Within DFT-r2SCAN, SrSb3O6 (R-3) is found to have an energy of formation of -1.6 eV per atom.
Within r2SCAN+U, Ca30FeVO32 (P4/mmm, No. 123) is found to have an energy of formation of -3.2 eV per atom.
Within DFT-r2SCAN, half-Heusler YNiSb is found to have an energy of formation of -1.0 eV per atom.
NiGeO4 (I41md) was studied in r2SCAN+U, where its energy of formation equals -1.2 eV per atom.
TaI2Br2 (Immm) was studied in HSE06+D3, where its energy of formation equals -0.8 eV per atom.
Within DFT-r2SCAN, cubic Laves phase SrPd2 (Fd-3m) is found to have an energy of formation of -0.7 eV per atom.
Hg2SnS4 (I-42m, No. 121) was studied in r2SCAN+rVV10, where its energy of formation equals -0.3 eV per atom.
Sr2CdO2Cl2 (C2/m, No. 12) was studied in HSEsol, where its energy of formation equals -2.3 eV per atom.